DFT results

SrAg2S2 (I4/mmm, tetragonal)
functional: PET-OMAD-S+D3(BJ) (machine-learned potential)
shear modulus (Hill average): 28.06 GPa
Young's modulus (Hill average): 74.93 GPa
elastic constant C11: 115.8 GPa
elastic constant C12: 67.62 GPa
elastic constant C13: 49.70 GPa
elastic constant C33: 117.9 GPa

Au2AgSn2 (P-3m1, trigonal)
functional: PET-OMAD-S (machine-learned potential)
shear modulus (Hill average): 8.68 GPa
Young's modulus (Hill average): 25.11 GPa
elastic constant C11: 102.1 GPa
elastic constant C12: 86.48 GPa
elastic constant C13: 53.44 GPa
elastic constant C33: 116.2 GPa

Mg6ZrO8 (Fm-3m, cubic)
functional: PBEsol
shear modulus (Hill average): 93.03 GPa
Young's modulus (Hill average): 226.1 GPa
elastic constant C11: 221.7 GPa
elastic constant C12: 87.72 GPa
elastic constant C44: 115.9 GPa

AlPSiSe (P3m1, trigonal)
functional: MACE-MPA-0+D3(BJ) (machine-learned potential)
shear modulus (Hill average): 27.80 GPa
Young's modulus (Hill average): 69.97 GPa
elastic constant C11: 124.2 GPa
elastic constant C12: 38.04 GPa
elastic constant C13: 18.55 GPa
elastic constant C33: 64.67 GPa

AlNi4Sb (F-43m, cubic)
functional: PET-OMat-S (machine-learned potential)
shear modulus (Hill average): 33.08 GPa
Young's modulus (Hill average): 92.30 GPa
elastic constant C11: 170.4 GPa
elastic constant C12: 135.1 GPa
elastic constant C44: 50.25 GPa
Poisson's ratio (Hill average): 0.395

KCaScF6 (P-6)
functional: r²SCAN
shear modulus (Hill average): 40.75 GPa
Young's modulus (Hill average): 106.4 GPa
Poisson's ratio (Hill average): 0.305
longitudinal speed of sound in a polycrystal: 6.354 km/s
transverse speed of sound in a polycrystal: 3.363 km/s

Re3Ru5 (P-6m2, hexagonal)
functional: PET-OMAD-S (machine-learned potential)
shear modulus (Hill average): 159.7 GPa
Young's modulus (Hill average): 412.2 GPa
elastic constant C11: 541.9 GPa
elastic constant C12: 232.7 GPa
elastic constant C13: 200.0 GPa
elastic constant C33: 600.2 GPa

BeCu2GeSe4 (I-42m)
functional: PET-OMAD-S (machine-learned potential)
shear modulus (Hill average): 33.59 GPa
Young's modulus (Hill average): 86.96 GPa
elastic constant C11: 96.82 GPa
elastic constant C12: 54.94 GPa
elastic constant C13: 56.73 GPa
elastic constant C33: 104.0 GPa

CaZnAl (P4/nmm, tetragonal)
functional: PET-OMAD-S (machine-learned potential)
shear modulus (Hill average): 25.73 GPa
Young's modulus (Hill average): 64.59 GPa
elastic constant C11: 87.48 GPa
elastic constant C12: 11.43 GPa
elastic constant C13: 32.61 GPa
elastic constant C33: 67.32 GPa

MgS2O6 (R3, rhombohedral)
functional: SevenNet-0+D3(BJ) (machine-learned potential)
shear modulus (Hill average): 13.14 GPa
Young's modulus (Hill average): 32.42 GPa
elastic constant C11: 66.43 GPa
elastic constant C12: 10.89 GPa
elastic constant C13: 2.12 GPa
elastic constant C33: 32.80 GPa

Hf3Zn2Ga (P-3m1)
functional: PET-OMat-S (machine-learned potential)
shear modulus (Hill average): 20.82 GPa
Young's modulus (Hill average): 58.78 GPa
elastic constant C11: 172.2 GPa
elastic constant C12: 91.27 GPa
elastic constant C13: 70.29 GPa
elastic constant C33: 191.9 GPa

Ge3Si6C (R3m, rhombohedral)
functional: PET-OMAD-S (machine-learned potential)
shear modulus (Hill average): 48.68 GPa
Young's modulus (Hill average): 123.7 GPa
elastic constant C11: 151.8 GPa
elastic constant C12: 56.89 GPa
elastic constant C13: 50.26 GPa
elastic constant C33: 194.7 GPa